{"formula": "C16H10Cl2N2O4", "sg": "P21/c", "xc": "r²SCAN+rVV10", "nitrogen 2p occupation number per atom": 3.0, "barycentre of the filled part of the N 2p band referenced to the valence band edge E_v [eV]": -7.10, "chlorine 3p occupation number per atom": 5.1, "barycentre of the filled part of the Cl 3p band referenced to the valence band edge E_v [eV]": -3.76}
{"formula": "C14H8AuFeN7", "sg": "C2/m", "xc": "r²SCAN+rVV10 shifted to the HSE06 gap", "n_c(589 nm)": 2.02, "refractive index n along [010] at λ = 589 nm": 2.07, "RI (589 nm, ⊥ bc plane)": 2.32}